Relaxed structures from a DFT study of Zn on Hf's site near the interface of amorphous HfO2 on amorphous InGaZnO4

They can include metastable forms and reference structures, such as a clean host or a free molecule. Learned potentials proposed many of the starting structures, and made any amorphous part.

A periodic cell (Ga20Hf39In20O160Zn21, charge +1, net moment 1 μB), relaxed in r2SCAN:
260
Lattice="11 0 0 0 11 0 0 0 26.3517" pbc="T T T"
O 6.096 8.455 0.206
O 5.248 0.144 0.315
O 0.152 1.304 0.254
In 1.765 9.291 0.278
O 4.508 5.734 0.4
O 3.524 8.291 0.616
Ga 0.886 4.399 0.749
O 10.335 5.587 0.849
Zn 5.186 2.045 0.967
In 9.191 2.42 0.977
O 0.259 7.927 1.141
O 7.657 9.956 1.579
Zn 6.986 7.561 1.693
O 7.218 5.513 1.758
In 4.887 9.649 1.752
O 0.717 10.313 1.824
In 1.726 1.163 1.879
O 1.919 5.533 1.91
In 9.707 9.497 1.859
O 6.783 2.527 2.022
O 3.624 2.186 2.129
Zn 7.275 0.678 2.239
O 0.966 3.126 2.175
In 3.747 6.631 2.158
Ga 9.043 5.628 2.289
O 8.778 7.536 2.41
Ga 0.778 6.869 2.556
O 9.257 3.808 2.736
O 3.197 10.542 2.685
O 9.201 1.09 2.784
O 5.365 7.85 2.833
Zn 2.911 3.827 2.891
Zn 6.235 4.171 2.885
O 2.101 7.953 3.135
O 4.544 4.875 3.432
O 5.811 10.969 3.434
Ga 1.698 9.721 3.563
Zn 4.128 0.993 3.674
O 10.536 6.056 3.674
In 0.128 3.988 3.909
O 10.325 9.343 3.94
Zn 8.351 2.528 4.033
O 1.225 0.666 4.08
In 10.196 0.376 4.62
O 2.03 4.099 4.644
O 7.702 6.049 4.59
In 9.128 7.682 4.594
In 5.808 7.225 4.784
O 6.789 3.296 4.949
Ga 6.803 10.435 4.876
O 3.709 6.838 4.956
O 7.28 8.715 5.013
O 10.176 2.71 5.237
O 8.18 0.674 5.311
O 3.731 1.782 5.378
O 2.18 9.542 5.407
In 3.701 4.83 5.568
Ga 7.274 4.821 5.886
In 2.035 0.667 6.113
Zn 5.434 2.167 6.053
Ga 3.014 8.057 6.092
O 5.654 5.599 6.336
O 5.941 0.12 6.366
O 9.901 7.571 6.541
O 10.996 10.757 6.516
O 4.764 8.481 6.746
Zn 0.394 8.826 6.835
Ga 10.611 3.099 7
Ga 7.721 0.982 7.143
O 0.066 4.818 7.444
O 8.344 4.887 7.394
O 1.821 7.479 7.355
Ga 4.857 10.151 7.508
O 0.988 1.961 7.623
O 3.287 4.535 7.598
Ga 9.733 6.131 7.625
O 6.461 2.294 7.687
Zn 5.546 6.963 7.749
O 3.133 10.765 7.747
O 9.187 2.18 7.806
Zn 1.75 5.655 8.07
O 8.458 10.602 8.111
In 10.399 0.413 8.464
O 7.202 7.262 8.698
In 7.78 3.486 8.941
O 0.578 9.548 8.864
O 5.742 10.429 9.074
Zn 1.996 2.295 9.197
Ga 4.179 4.543 9.284
O 4.511 6.451 9.289
In 7.549 9.187 9.28
Ga 2.36 10.015 9.279
O 10.239 6.696 9.364
Zn 5.475 1.415 9.464
O 3.91 2.685 9.57
O 6.082 4.474 10.035
O 3.628 8.909 9.995
O 2.388 5.417 10.125
Ga 10.876 8.354 10.109
O 2.122 0.478 10.315
O 7.168 1.954 10.275
O 10.092 0.942 10.431
O 8.997 3.98 10.607
In 6.324 6.591 10.569
Ga 3.145 7.153 10.563
O 9.249 9.05 10.63
Ga 9.612 5.703 10.805
O 1.314 2.777 10.972
O 1.381 7.917 11.094
O 6.463 8.77 11.107
Ga 4.905 9.861 11.095
O 5.04 0.687 11.328
In 8.306 0.646 11.368
Zn 0.627 0.574 11.596
In 3.36 1.84 11.6
O 8.164 6.442 11.646
Zn 6.767 3.335 11.711
Ga 1.689 4.433 11.651
O 10.979 5.219 11.928
O 4.538 6.744 11.91
O 3.467 3.915 12.165
In 9.871 3.225 12.449
In 8.563 8.444 12.577
O 0.221 9.922 12.585
O 4.193 9.412 12.759
O 7.919 2.163 12.897
Ga 4.468 5.205 12.891
Ga 1.025 8.307 12.975
O 8.073 10.505 13.044
O 10.732 1.525 13.21
O 6.195 4.523 13.161
O 2.595 0.98 13.332
O 1.985 6.649 13.436
O 10.362 7.464 13.39
Zn 5.483 8.217 13.416
O 1.119 3.883 13.607
Zn 7.753 5.8 13.744
O 7.186 7.627 13.864
O 9.358 4.587 14.007
Zn 10.208 10.699 13.973
Hf 0.198 5.705 14.148
Zn 3.257 10.291 14.149
Hf 1.376 2.084 14.466
Hf 7.405 0.974 14.625
O 4.248 5.476 14.722
O 1.832 8.826 14.717
O 5.633 2.237 15.043
Hf 2.983 7.091 15.231
O 4.694 8.191 15.269
Hf 5.674 4.212 15.391
O 8.922 10.865 15.434
O 0.614 0.28 15.545
O 7.325 5.215 15.735
O 6.048 10.813 15.682
O 8.4 2.342 15.759
O 2.842 2.577 15.827
O 1.639 5.625 15.837
O 10.195 5.996 15.944
O 0.052 2.753 15.952
O 3.297 10.699 16.07
Hf 9.191 4.244 16.206
Hf 4.489 1.234 16.489
Hf 9.96 1.12 16.634
Hf 5.859 9.008 16.683
Hf 1.293 9.696 16.682
O 7.562 8.076 16.878
O 2.435 7.828 17.084
O 10.819 8.227 17.162
O 5.339 4.212 17.314
Hf 1.73 3.299 17.458
Hf 0.624 6.377 17.471
O 10.865 4.302 17.671
O 5.129 7.352 17.835
O 10.401 10.556 17.879
O 5.811 1.428 18.005
O 8.302 4.559 17.979
Hf 6.77 6.041 18.115
Hf 9.03 8.746 18.12
O 3.427 2.221 18.237
O 9.298 1.932 18.379
O 5.078 9.878 18.434
O 2.141 10.18 18.386
O 0.992 1.914 18.64
O 2.109 5.054 18.555
O 7.92 10.37 18.611
Hf 3.613 8.417 18.895
Hf 5.171 3.18 19.125
O 8.122 7.154 19.165
Hf 9.804 3.746 19.329
O 10.594 6.062 19.35
O 1.702 7.607 19.508
Hf 2.511 0.825 19.648
Hf 6.257 0.225 19.703
Hf 9.576 0.365 19.727
O 5.84 5.232 19.657
O 9.969 8.889 20.03
O 6.801 2.438 20.121
O 4.5 1.249 20.332
Hf 1.383 5.643 20.378
O 8.616 4.76 20.55
O 2.966 9.827 20.548
O 4.237 7.532 20.566
O 0.43 0.088 20.673
O 4.081 3.822 20.739
O 0.412 3.947 20.742
Hf 0.927 8.994 20.729
O 9.589 2.176 20.862
Hf 9.255 6.712 20.897
O 8 0.093 21.002
O 5.812 9.869 21.347
O 2.209 1.934 21.36
Hf 4.68 5.7 21.551
Hf 7.526 3.455 21.691
O 0.187 7.091 21.691
Hf 0.328 2.15 21.927
O 7.89 7.871 21.865
O 2.545 5.98 21.968
O 6.532 5.155 22.235
Hf 4.109 9.181 22.191
Hf 4.069 2.336 22.273
Hf 7.543 9.788 22.523
O 1.854 8.833 22.591
O 3.998 0.205 22.779
O 6.081 2.404 22.802
O 9.026 5.663 22.826
O 5.039 7.344 22.978
O 4.122 4.3 23.172
O 9.575 9.656 23.166
O 8.569 2.938 23.364
O 0.619 0.831 23.535
O 0.347 3.357 23.536
Hf 7.291 6.665 23.488
Hf 1.537 6.944 23.483
Zn 0.455 9.979 23.731
O 8.8 10.677 23.931
O 7.028 8.607 24.205
O 6.341 0.195 24.316
O 3.26 2.106 24.262
Hf 9.663 4.426 24.371
O 3.998 9.255 24.407
Hf 7.109 2.142 24.643
O 0.141 5.945 24.551
O 3.032 6.396 24.688
Hf 4.183 0.225 24.786
O 5.916 5.824 24.81
O 0.757 8.449 24.922
Hf 1.274 2.071 25.004
Hf 4.003 4.435 25.144
O 8.53 6.263 25.205
Hf 4.711 7.491 25.259
O 5.488 2.995 25.612
O 8.185 3.663 25.743
Hf 7.437 9.993 25.794
O 2.372 0.247 25.9
Hf 10.2 7.255 25.865
O 10.715 3.316 25.989
O 2.25 3.77 25.966
O 8.043 1.025 26.129
O 9.212 9.001 26.106
Zn 6.949 5.096 26.271

A periodic cell (Ga20Hf39In20O160Zn21), relaxed in r2SCAN:
260
Lattice="11 0 0 0 11 0 0 0 26.3517" pbc="T T T"
O 8.109 1.049 0.026
O 6.119 8.533 0.105
O 4.975 0.409 0.325
O 0.233 1.253 0.331
In 1.722 9.261 0.328
O 4.471 5.756 0.408
O 3.555 8.343 0.619
Ga 0.916 4.434 0.741
O 10.374 5.627 0.922
In 9.534 2.382 0.973
Zn 5.086 2.379 1.056
O 0.265 7.927 1.182
Zn 6.983 7.519 1.59
O 7.619 9.91 1.552
O 7.198 5.495 1.713
In 5.005 9.631 1.757
In 1.611 1.188 1.937
O 1.926 5.531 1.937
In 9.712 9.523 1.919
Zn 7.345 0.75 2.028
O 0.784 10.233 1.988
O 3.507 2.223 2.155
O 0.841 3.173 2.19
In 3.735 6.646 2.165
O 6.591 2.514 2.269
Ga 9.02 5.617 2.262
O 8.757 7.524 2.366
Ga 0.764 6.857 2.588
O 3.3 10.562 2.615
O 9.204 3.801 2.735
O 9.243 1.061 2.779
O 5.403 7.809 2.798
Zn 2.847 3.86 2.94
Zn 6.253 4.272 2.979
O 2.131 7.915 3.154
O 5.858 10.967 3.356
O 4.509 4.9 3.464
Ga 1.868 9.722 3.535
Zn 4.197 1.033 3.628
O 10.504 6.079 3.711
Zn 8.245 2.484 3.941
In 0.06 4.014 3.944
O 10.162 9.361 4
O 1.255 0.704 4.099
In 10.217 0.391 4.634
O 7.656 6.032 4.576
In 9.069 7.67 4.592
O 1.975 4.146 4.679
In 5.782 7.227 4.786
Ga 6.824 10.451 4.817
O 6.792 3.31 5
O 3.705 6.854 4.992
O 7.233 8.715 5.028
O 8.182 0.691 5.294
O 3.754 1.821 5.341
O 10.172 2.697 5.258
O 2.323 9.608 5.356
In 3.682 4.838 5.585
Ga 7.266 4.83 5.917
Zn 5.45 2.178 6.045
In 2.071 0.694 6.101
Ga 3.015 8.089 6.112
O 5.941 0.126 6.317
O 5.644 5.604 6.36
O 0.044 10.736 6.519
O 9.85 7.564 6.555
O 4.758 8.483 6.784
Zn 0.327 8.813 6.874
Ga 10.614 3.106 7.006
Ga 7.728 0.978 7.124
O 1.784 7.507 7.332
O 8.337 4.889 7.417
O 0.053 4.826 7.471
Ga 4.877 10.171 7.485
O 0.995 1.967 7.619
O 3.267 4.556 7.613
O 6.463 2.272 7.7
Ga 9.715 6.137 7.655
O 3.152 10.787 7.746
O 9.192 2.177 7.811
Zn 5.559 6.973 7.763
Zn 1.734 5.679 8.081
O 8.477 10.594 8.084
In 10.413 0.42 8.456
O 7.223 7.257 8.704
O 0.584 9.555 8.884
In 7.784 3.476 8.951
O 5.766 10.437 9.049
Zn 2.004 2.315 9.187
Ga 4.178 4.558 9.292
O 4.517 6.462 9.3
In 7.559 9.191 9.269
Ga 2.372 10.031 9.271
O 10.252 6.713 9.38
Zn 5.484 1.416 9.451
O 3.919 2.697 9.562
O 6.087 4.479 10.038
O 3.631 8.922 9.999
O 2.388 5.433 10.128
Ga 10.884 8.374 10.141
O 2.125 0.495 10.303
O 7.169 1.956 10.288
O 10.097 0.943 10.425
O 9.014 3.983 10.603
In 6.332 6.594 10.579
Ga 3.154 7.163 10.577
O 9.247 9.063 10.638
Ga 9.621 5.707 10.812
O 1.324 2.793 10.96
O 1.393 7.919 11.108
O 6.466 8.77 11.089
Ga 4.913 9.859 11.099
O 5.035 0.686 11.306
In 8.316 0.644 11.368
Zn 0.638 0.594 11.588
In 3.367 1.853 11.586
O 8.174 6.446 11.649
Zn 6.762 3.332 11.721
Ga 1.694 4.443 11.658
O 10.987 5.229 11.935
O 4.543 6.753 11.917
O 3.481 3.929 12.153
In 9.871 3.228 12.456
In 8.568 8.447 12.587
O 0.235 9.922 12.56
O 4.212 9.421 12.766
O 7.93 2.162 12.893
Ga 4.468 5.218 12.904
Ga 1.041 8.312 12.989
O 8.029 10.498 13.028
O 10.758 1.535 13.198
O 6.192 4.524 13.161
O 2.608 0.993 13.316
O 1.996 6.657 13.447
O 10.372 7.476 13.398
Zn 5.49 8.23 13.45
O 1.143 3.896 13.602
Zn 7.756 5.791 13.757
O 7.191 7.618 13.861
O 9.368 4.588 14.004
Zn 10.264 10.702 13.969
Zn 3.275 10.309 14.15
Hf 0.203 5.709 14.157
Hf 1.41 2.102 14.472
Hf 7.408 0.95 14.62
O 4.251 5.482 14.733
O 1.844 8.838 14.722
O 5.641 2.229 15.045
Hf 2.984 7.103 15.255
O 4.692 8.197 15.286
Hf 5.67 4.203 15.401
O 8.952 10.853 15.393
O 0.65 0.291 15.513
O 8.409 2.329 15.736
O 7.329 5.195 15.725
O 6.076 10.804 15.703
O 2.865 2.592 15.837
O 1.634 5.636 15.834
O 0.06 2.761 15.927
O 10.186 5.989 15.944
O 3.33 10.714 16.051
Hf 9.197 4.231 16.22
Hf 4.518 1.236 16.514
Hf 9.982 1.126 16.584
Hf 5.845 9 16.731
Hf 1.302 9.711 16.7
O 7.528 8.029 16.884
O 2.417 7.833 17.11
O 10.82 8.227 17.121
O 5.354 4.202 17.323
Hf 1.763 3.312 17.482
Hf 0.616 6.381 17.474
O 10.891 4.298 17.655
O 10.475 10.568 17.821
O 5.102 7.352 17.858
O 5.852 1.428 18.018
O 8.311 4.555 17.981
Hf 6.764 6.054 18.112
Hf 9.038 8.724 18.099
O 9.338 1.953 18.326
O 3.462 2.228 18.253
O 2.237 10.217 18.343
O 2.13 5.088 18.548
O 5.106 9.873 18.478
O 7.966 10.375 18.549
O 1.022 1.931 18.653
Hf 3.559 8.45 18.948
Hf 5.21 3.155 19.14
O 8.135 7.123 19.144
Hf 9.848 3.755 19.334
O 10.601 6.04 19.331
Hf 9.674 0.397 19.648
O 1.676 7.678 19.608
Hf 6.32 0.2 19.736
Hf 2.548 0.797 19.682
O 5.848 5.238 19.67
O 9.982 8.83 19.928
O 6.82 2.413 20.175
O 4.545 1.236 20.345
Hf 1.417 5.69 20.39
O 0.521 0.106 20.592
O 8.629 4.717 20.569
O 4.291 7.553 20.599
O 3.011 9.842 20.57
O 0.458 3.969 20.73
O 9.668 2.176 20.816
O 4.146 3.792 20.769
O 8.12 0.123 20.911
Hf 9.274 6.664 20.891
Hf 0.801 9.04 20.927
O 2.255 1.92 21.407
O 6.001 9.873 21.393
Hf 4.734 5.681 21.557
Hf 7.553 3.414 21.742
O 0.211 6.976 21.718
O 7.882 7.786 21.8
Hf 0.369 2.183 21.934
O 2.616 5.954 21.963
Hf 4.276 9.143 22.137
Hf 4.122 2.329 22.295
O 6.557 5.088 22.275
Hf 8.04 9.757 22.416
O 10.062 9.517 22.464
O 1.963 8.768 22.621
O 4.072 0.198 22.749
O 9.041 5.667 22.826
O 6.13 2.317 22.941
O 5.18 7.321 22.994
O 4.173 4.271 23.194
O 8.657 2.898 23.36
O 0.396 3.405 23.513
Hf 7.329 6.665 23.494
Hf 1.557 6.947 23.453
O 0.492 0.866 23.564
Zn 0.335 9.991 23.82
O 7.807 0.137 23.983
O 7.417 8.637 24.147
O 3.205 2.093 24.263
O 4.077 9.193 24.329
Hf 9.705 4.439 24.362
O 0.171 5.966 24.587
Hf 3.893 0.163 24.701
Hf 7.272 2.054 24.702
O 3.047 6.358 24.672
O 5.966 5.877 24.865
O 0.769 8.429 24.927
Hf 1.175 2.084 25.059
Hf 4.001 4.42 25.156
O 8.575 6.263 25.237
Hf 4.677 7.45 25.267
O 5.84 0.298 25.456
O 2.191 0.071 25.707
O 5.574 3.144 25.711
O 8.258 3.606 25.719
Hf 7.626 9.928 25.734
O 10.769 3.498 25.906
Hf 10.235 7.228 25.886
O 2.308 3.718 26.036
O 9.415 9.125 26.098
Zn 6.901 4.91 26.258

A periodic cell (Ga20Hf39In20O160Zn21), relaxed in r2SCAN:
260
Lattice="11 0 0 0 11 0 0 0 26.3517" pbc="T T T"
O 5.329 0.078 0.346
O 6.082 8.396 0.277
In 1.797 9.282 0.258
O 4.489 5.694 0.428
Ga 0.899 4.394 0.707
O 3.524 8.265 0.664
In 9.486 2.237 0.845
O 10.369 5.604 0.889
Zn 5.237 2.027 0.962
O 0.315 7.911 1.149
O 7.234 5.467 1.739
Zn 6.999 7.509 1.742
O 7.629 9.88 1.654
In 1.809 1.063 1.764
In 4.913 9.608 1.815
In 9.716 9.531 1.907
O 0.777 10.25 1.889
O 0.858 2.946 2.008
O 1.904 5.427 1.964
Zn 7.3 0.671 2.144
O 3.645 2.151 2.118
O 6.687 2.482 2.208
In 3.719 6.606 2.176
Ga 9.056 5.558 2.283
O 8.815 7.489 2.396
Ga 0.755 6.807 2.561
O 9.269 0.983 2.689
O 9.272 3.716 2.664
O 3.241 10.495 2.746
Zn 2.942 3.774 2.859
Zn 6.209 4.208 2.876
O 5.362 7.786 2.873
O 2.091 7.869 3.18
O 5.829 10.944 3.429
O 4.526 4.864 3.457
Ga 1.722 9.672 3.571
Zn 4.165 0.991 3.681
O 10.526 5.966 3.681
In 0.134 3.864 3.808
Zn 8.251 2.485 3.87
O 10.299 9.323 3.974
O 1.261 0.636 4.095
In 10.223 0.389 4.606
O 2.023 3.998 4.584
O 7.686 6.012 4.585
In 9.123 7.638 4.581
In 5.79 7.185 4.822
Ga 6.832 10.401 4.847
O 6.817 3.259 4.993
O 3.689 6.777 5.02
O 7.277 8.674 5.029
O 10.206 2.658 5.212
O 8.193 0.662 5.262
O 3.758 1.781 5.392
O 2.142 9.477 5.438
In 3.674 4.755 5.565
Ga 7.286 4.791 5.897
Zn 5.473 2.147 6.043
In 2.048 0.65 6.1
Ga 3.005 8.012 6.135
O 5.975 0.092 6.351
O 5.657 5.55 6.358
O 9.92 7.544 6.527
O 10.997 10.755 6.518
O 4.765 8.456 6.753
Zn 0.399 8.823 6.799
Ga 10.641 3.074 6.96
Ga 7.752 0.97 7.102
O 0.084 4.787 7.447
O 8.355 4.885 7.406
O 1.817 7.465 7.416
Ga 4.882 10.137 7.491
O 1.012 1.947 7.619
O 3.276 4.501 7.604
Ga 9.764 6.108 7.614
O 6.481 2.256 7.702
Zn 5.559 6.933 7.749
O 3.155 10.749 7.732
O 9.208 2.171 7.783
Zn 1.754 5.635 8.094
O 8.47 10.598 8.103
In 10.413 0.407 8.458
O 7.204 7.259 8.706
In 7.806 3.464 8.934
O 0.593 9.547 8.865
O 5.75 10.408 9.07
Zn 2.023 2.29 9.185
Ga 4.198 4.529 9.278
O 4.514 6.435 9.288
In 7.563 9.184 9.275
Ga 2.377 10.007 9.266
O 10.254 6.681 9.359
Zn 5.503 1.396 9.451
O 3.937 2.673 9.571
O 6.101 4.469 10.028
O 3.636 8.899 10.002
O 2.395 5.404 10.134
Ga 10.895 8.342 10.095
O 2.148 0.47 10.308
O 7.182 1.953 10.287
O 10.103 0.937 10.427
O 9.004 3.974 10.615
In 6.333 6.586 10.572
Ga 3.151 7.141 10.562
O 9.268 9.038 10.627
Ga 9.624 5.697 10.804
O 1.342 2.764 10.968
O 1.388 7.904 11.099
O 6.483 8.766 11.111
Ga 4.918 9.847 11.094
O 5.059 0.672 11.322
In 8.321 0.647 11.374
Zn 0.646 0.59 11.584
In 3.385 1.835 11.591
Zn 6.78 3.343 11.708
Ga 1.701 4.419 11.66
O 8.178 6.437 11.65
O 10.99 5.213 11.932
O 4.548 6.741 11.907
O 3.488 3.91 12.168
In 9.87 3.234 12.467
In 8.577 8.443 12.574
O 0.255 9.937 12.589
O 4.21 9.406 12.767
O 7.931 2.165 12.905
Ga 4.479 5.208 12.896
Ga 1.04 8.313 12.979
O 8.095 10.504 13.049
O 10.758 1.542 13.208
O 6.207 4.529 13.159
O 2.624 0.998 13.335
O 10.378 7.47 13.396
Zn 5.5 8.225 13.442
O 1.999 6.662 13.456
O 1.152 3.899 13.609
Zn 7.768 5.799 13.747
O 7.205 7.631 13.872
O 9.383 4.595 14.021
Zn 10.235 10.714 13.971
Zn 3.27 10.299 14.145
Hf 0.216 5.71 14.161
Hf 1.403 2.098 14.471
Hf 7.426 0.983 14.639
O 4.266 5.495 14.725
O 1.845 8.837 14.73
O 5.651 2.254 15.054
Hf 2.995 7.105 15.254
O 4.715 8.199 15.298
Hf 5.688 4.231 15.409
O 8.956 10.891 15.43
O 0.643 0.31 15.543
O 7.352 5.207 15.716
O 6.073 10.815 15.687
O 8.419 2.362 15.763
O 2.86 2.607 15.83
O 1.656 5.633 15.862
O 0.074 2.799 15.951
O 10.213 6.006 15.955
O 3.314 10.72 16.054
Hf 9.201 4.264 16.236
Hf 4.492 1.254 16.483
Hf 9.991 1.154 16.634
Hf 5.895 9.011 16.708
Hf 1.302 9.719 16.694
O 7.58 8.03 16.921
O 2.438 7.845 17.103
O 10.825 8.246 17.169
O 5.357 4.259 17.332
Hf 1.735 3.338 17.464
Hf 0.628 6.401 17.497
O 10.866 4.328 17.71
O 5.135 7.372 17.866
O 10.435 10.577 17.865
O 5.813 1.45 17.99
O 8.31 4.626 18.006
O 3.436 2.266 18.237
Hf 6.785 6.082 18.177
Hf 9.048 8.755 18.155
O 9.31 1.97 18.359
O 5.104 9.892 18.441
O 2.195 10.217 18.361
O 7.931 10.387 18.531
O 1.007 1.911 18.593
O 2.105 5.098 18.586
Hf 3.612 8.446 18.918
Hf 5.17 3.202 19.13
O 8.074 7.232 19.27
Hf 9.804 3.778 19.381
O 10.585 6.138 19.377
O 1.714 7.669 19.547
Hf 2.526 0.854 19.644
Hf 6.263 0.241 19.669
Hf 9.602 0.387 19.698
O 5.885 5.222 19.71
O 10.002 8.937 20.045
O 6.817 2.478 20.088
O 4.516 1.275 20.322
Hf 1.353 5.684 20.409
O 2.986 9.884 20.548
O 8.665 4.833 20.619
O 4.24 7.551 20.585
O 0.452 0.112 20.654
O 0.422 3.963 20.729
O 9.636 2.157 20.823
O 4.121 3.846 20.774
Hf 0.983 9.045 20.815
O 7.996 0.061 20.914
Hf 9.266 6.859 20.972
O 2.218 1.96 21.351
O 5.798 9.944 21.378
Hf 7.389 3.632 21.64
Hf 4.629 5.754 21.602
O 0.208 7.174 21.721
Hf 0.326 2.096 21.939
O 2.509 5.967 22.014
O 8.068 8.172 22.041
Hf 4.059 2.351 22.299
O 6.519 5.343 22.251
Hf 4.072 9.217 22.258
O 2.029 8.764 22.563
Hf 7.413 10.061 22.599
O 4.008 0.23 22.816
O 6.086 2.412 22.789
O 9.049 5.898 22.855
O 4.995 7.403 23.022
O 8.507 3.22 23.247
O 4.148 4.324 23.205
O 8.635 0.725 23.433
O 0.613 0.8 23.523
O 0.323 3.378 23.493
Hf 7.311 6.797 23.539
Hf 1.552 7.033 23.516
O 8.884 10.457 24.148
O 6.306 0.163 24.321
O 3.228 2.115 24.251
O 6.934 8.674 24.274
Hf 9.686 4.491 24.358
O 3.978 9.304 24.496
Hf 7.245 2.108 24.552
O 0.138 6.035 24.586
O 3.014 6.436 24.731
Hf 4.196 0.279 24.83
O 5.942 5.861 24.842
Zn 10.75 10.498 24.78
O 0.631 8.617 24.921
Hf 1.201 2.103 24.982
Hf 4.044 4.401 25.182
O 8.52 6.286 25.263
Hf 4.703 7.5 25.286
O 5.509 2.928 25.594
O 8.25 3.6 25.698
O 10.757 3.427 25.895
Hf 10.198 7.278 25.921
Hf 7.328 9.989 25.885
O 2.288 3.751 25.974
O 2.492 0.313 26.08
O 10.982 0.939 26.215
O 7.957 1.016 26.224
Zn 7.019 5.04 26.235
O 9.213 9.059 26.154
